DFT results

Q: What does rev-vdW-DF2 give for YInTeSe (space group #160)?
A: The magnetic moment is 0.00 Bohr magnetons per atom.

Task: estimate the HSE06 result for Li9Fe6V(PO4)8 (space group Pm).
Answer: calculated bandgap energy 2.12 eV

Task: estimate the GGA-PBEsol result for MoPd15Be16 (space group Fm-3m).
Answer: average volume per atom 11.0 Å^3/atom

Task: estimate the r2SCAN+rVV10 result for LiCa2BiO (space group #123).
Answer: mass per unit volume 5.14 g cm⁻³, energy above the convex hull of competing phases 63 meV/atom and cohesion energy 4.12 eV per atom

Task: estimate the r2SCAN+rVV10 result for the (01-12) surface plane of Li2HfTeO6 (space group #146).
Answer: surface energy per unit area 1.70 J/m2

Task: estimate the r2SCANh result for α-LiAlH4 (remark: the crystal is unstable).
Answer: ΔE for H2 release 0.09 eV per molecule

Task: estimate the r2SCAN+U result for Ni2Sc2O5 (space group #147).
Answer: max. atomic moment 1.67 μ_B, magnetization 0.00 T and lowest energy among non-FM spin configurations, referenced to FM -51 meV per magnetic atom

Task: estimate the r²SCAN result for ZnBeWMoN4 (space group #160).
Answer: mass per unit volume 9.08 g cm⁻³, energy above the convex hull of competing phases 67 meV/atom and cohesion energy 5.38 eV per atom

Task: estimate the r2SCAN+rVV10 result for Bi4O5S (space group #12).
Answer: calculated lowest direct bandgap 1.73 eV

Q: What does HSE06 give for MnAs2O4 (space group #135)?
A: The calculated lowest direct bandgap is 3.25 eV.

Task: estimate the r2SCAN+rVV10 result for Si3BP5 (space group #8).
Answer: average volume per atom 19.4 Å^3/atom

Task: estimate the HSE06 result for BiFeO4 (space group #109).
Answer: calculated lowest direct bandgap 1.07 eV

Task: estimate the r²SCAN result for Fe3AlC (space group #166).
Answer: mass per unit volume 6.18 g cm⁻³, cohesion energy 5.07 eV per atom and total DOS at the Fermi energy 0.641 per eV per atom

Task: estimate the r2SCAN+rVV10 result for Hg3ZnTe4 (space group I-42m).
Answer: calculated bandgap energy 0.00 eV

Q: What does r2SCAN+rVV10 give for FeIn2Te4 (space group #164)?
A: The bulk elastic modulus is 28 GPa.

Q: What does r²SCAN give for GaTi2SiN5 (space group #129)?
A: The formation energy from the elements is -0.99 eV per atom.